Simulation summary

[rev-vdW-DF2] the reaction Mo(CH2CHCH2)Cp(CO)2* → Mo(cyclo[CCHCHCHCH])(CH2CHCH2)(CO)2* + H* on Mo(110) precovered with 9.1 CO per nm², 1.75 nm² cell (remark: this method missed its lab check on clean surfaces' barriers; the barrier may be far too high, as the path may not begin at the reactant's lowest pose; any barrier to entering the layer is left out): energy of the transition state relative to the gas-phase reactant = -0.73 eV
[r²SCAN+rVV10//rev-vdW-DF2] decomposition of surface-bound HCHO to surface-bound CH2 and O on Ir(111) with 2.9 coadsorbed PF3 per nm², supercell area of 1.03 nm² (remark: the same calculation in rev-vdW-DF2 missed its lab check on clean surfaces' barriers; any barrier to entering the layer is left out): energy of the transition state relative to the gas-phase reactant = -0.23 eV
[optB88-vdW//rev-vdW-DF2] dissociation of adsorbed SiH(CH3)3 into adsorbed SiH(CH3)2 and adsorbed CH3 on Ru(0001) bearing 2.5 acetylacetonate ligands per nm², 1.59 nm² cell, acac: acetylacetonate (remark: the same calculation in rev-vdW-DF2 missed its lab check on clean surfaces' barriers; the saddle has no imaginary mode on a rigid slab; any barrier to entering the layer is left out; DFT didn't follow the whole path; an earlier saddle may be higher): energy of the transition state relative to the gas-phase reactant = 0.25 eV
[r²SCAN+rVV10//rev-vdW-DF2] reaction Rh(C2H4)2(acac)* → Rh(C2H4)2* + acac* on Rh(111) precovered with 5.7 NH per nm², 1.57 nm² cell, acac: acetylacetonate (remark: the same calculation in rev-vdW-DF2 missed its lab check on clean surfaces' barriers; the barrier may be far too high, as the path may not begin at the reactant's lowest pose; any barrier to entering the layer is left out; the slab's lower magnetic state isn't used): energy of the transition state relative to the gas-phase reactant = -0.78 eV
[r²SCAN+rVV10//rev-vdW-DF2] reaction AlH3(N(CH3)3)* → AlH3* + N(CH3)3* on Al-terminated RuAl(100) precovered with 13.0 F per nm², supercell area of 1.07 nm² (remark: the same calculation in rev-vdW-DF2 missed its lab check on clean surfaces' barriers; the surface itself rearranges; the layer rearranges into a higher form than its reference, and a lower one may exist; only an estimate, as no saddle converged): energy of the transition state relative to the gas-phase reactant = -1.19 eV, energy of the transition state less that on the clean surface, both relative to the gas = 0.25 eV
[rev-vdW-DF2] reaction Si3H8* → SiH3SiH2* + SiH3* on Si-terminated C54-TiSi2(111) precovered with 3.9 (Cp) per nm², supercell area of 1.82 nm² (remark: this method missed its lab check on clean surfaces' barriers; the layer has a lower arrangement that the search missed; the saddle has no imaginary mode on a rigid slab; the layer rearranges into a higher form than its reference, and a lower one may exist; DFT didn't follow the whole path): energy of the transition state relative to the gas-phase reactant = 1.84 eV